DFT results

1. Sc(NH₃)Cl₃ (P1̄, no. 2): r2SCAN ρ_calc 2.00 g/cc, energy above the lowest-energy combination of other phases -7 meV/atom, cohesive energy 3.94 eV atom⁻¹
2. alpha-NbO2 (I41/a), (100) surface: r2SCAN specific surface energy 1.03 J/m2
3. TlCu₂O₂ (Pbcm, no. 57): r2SCAN ρ_calc 7.94 g/cc, energy above the lowest-energy combination of other phases 56 meV/atom, cohesive energy 3.73 eV atom⁻¹
4. (011) MnPd₃Ge₂ surface (Pnma, no. 62): r2SCAN work function φ 4.16 eV
5. Tl₂MoI₆ (R3̄, no. 148): r2SCAN+rVV10 energy barrier for interlayer sliding 4.13 meV/Å^2, barrier height for layer gliding (at the higher-barrier gap where there are two) 4.13 meV/Å^2
6. CaThV₂O₈ (I4̄m2, no. 119): r2SCAN atomic volume 14.2 Å³ per atom
7. Ga15BN16 (Im-3m): r2SCANh calculated VBM–CBM gap 1.32 eV
8. (112̄0) ZnAlSbTe surface (R3m, no. 160): the study of adsorption in HSE06 (starting from r2SCAN+rVV10's structures) hydrogen adsorption energy calculated with the HSE06 hybrid functional 0.43 eV